Computed values

CoSi in #198 by PBEsol on rescaled r2SCAN geometries (remark: not checked against measurements) => bulk ballistic G/A along [11̄0] (T = 300 K) 0.0761 ×10¹⁵ S/m²